{"compound": "Li5Co2F12", "space_group": "C2", "method": "r2SCAN+U", "remark": "the magnetic order is undecided", "site magnetic moment (max.) [μ_B]": 3.18, "saturation magnetization [T]": 0.28, "E(lowest non-FM order) − E(FM) [meV per magnetic atom]": 0.0}
{"compound": "Ni2RhTiO6", "space_group": "R3", "method": "DFT (r2SCAN)", "formation energy per atom [eV atom⁻¹]": -1.7}
{"compound": "Ca4MnO5", "space_group": "R-3m", "method": "hybrid DFT (HSE06)", "atomic volume [Å3/atom]": 13}
{"compound": "MnC2O4·2H2O", "space_group": "C2/c", "method": "r2SCAN+U+rVV10", "net magnetic moment μ [Bohr magnetons per atom]": 0.0}
{"compound": "RbLiBeF4", "space_group": "I-4", "method": "hybrid DFT (HSE06)", "calculated energy band gap [eV]": 9.5}
{"compound": "TaV3P4", "space_group": "P-3m1", "method": "DFT (r2SCAN)", "G [GPa]": 116, "Young's modulus E [GPa]": 287}
{"compound": "TaNb3Fe2B4", "space_group": "Amm2", "method": "DFT (r2SCAN)", "B0 [GPa]": 253}
{"compound": "Ta2CuBe3", "space_group": "R-3m", "method": "DFT (r2SCAN)", "G [GPa]": 101, "Young's modulus E [GPa]": 256}
{"compound": "sodium silicide", "space_group": "C2/c", "method": "DD-r2SCANH", "calculated energy band gap [eV]": 2.0}
{"compound": "V2CN", "space_group": "R3m", "method": "DFT (r2SCAN)", "atomic volume [Å3/atom]": 9}
{"compound": "full-Heusler ScPd2Sn", "method": "DFT (PBE)", "formation energy per atom [eV atom⁻¹]": -0.9}
{"compound": "Rb2MnI6", "space_group": "I4/m", "method": "r2SCAN+rVV10", "calculated density [g/cm³]": 4.73, "E_compound − E_competing phases [meV/atom]": 35, "cohesion energy [eV atom⁻¹]": 2.56, "DOS at EF [per eV per atom]": 0.24}
{"compound": "Rb2SiH6", "space_group": "Fm-3m", "method": "DFT (r2SCAN)", "atomic volume [Å3/atom]": 15}
{"compound": "FeSc2AlO6", "space_group": "P-6m2", "method": "r2SCAN+U", "formation energy per atom [eV atom⁻¹]": -3.2}
{"compound": "La2Ni2InH5", "space_group": "P4/mbm", "method": "DFT (r2SCAN)", "calculated energy band gap [eV]": 0.0}
{"compound": "RbPbF3", "space_group": "R3c", "method": "HSE06+D3", "net magnetic moment μ [Bohr magnetons per atom]": 0.0}